At the r²SCAN+rVV10 level, a (111)-oriented surface of RbYS<sub>4</sub> (rubidium yttrium sulfide) [P4/nbm] shows a surface energy of 0.6 J/m2.